Calculated properties

With r2SCAN+rVV10, we obtain for Ga4TeSe3 (space group P6_3mc) a K0 of 30 GPa.

With r2SCAN+U, we obtain for orthorhombic perovskite VScO3 a K0 of 202 GPa.

Calculations on Nb8Gd7LaO32 (space group C2) with r2SCAN meta-GGA yield a K0 of 139 GPa.

With r2SCAN meta-GGA, we obtain for half-Heusler ScAuSn (space group F-43m) a K0 of 101 GPa.

With r2SCAN meta-GGA, we obtain for UAgF6 (space group P4_2/mcm) a K0 of 39 GPa.

Calculations on Y3P2S (space group Immm) with r2SCAN meta-GGA yield a K0 of 93 GPa.

Calculations on Hf5Te4 (space group I4/m) with r2SCAN+rVV10 yield a K0 of 87 GPa.

Calculations on PdCa7Sr24O32 (space group R3m) with r2SCAN meta-GGA yield a K0 of 90 GPa.